{"formula": "the gas-phase reaction NH3 + cyclo[OSiH2OSiH2OSiH2OSiH2] → NH2SiH2OSiH2OSiH2OSiH2OH", "case": "second reactant: a molecular model of a siloxane ring of four Si; surface modeled: silica", "xc": "ωB97X-D3(BJ)", "reaction-centre Si charge in the product by Hirshfeld partitioning [e]": 0.44}
{"formula": "gas-phase reaction HF + cyclo[OSiH2OSiH2OSiH2OSiH2] → HOSiH2OSiH2OSiH2OSiH2F", "case": "second reactant: a molecular model of a siloxane ring of four Si; surface modeled: silica", "xc": "ωB97X-D3(BJ)", "reaction-centre Si charge in the product by Hirshfeld partitioning [e]": 0.51}